First-principles data

## La4Ti3O12 [R-3], (0001) surface
r2SCAN meta-GGA results
VBM depth below vacuum: 5.5 eV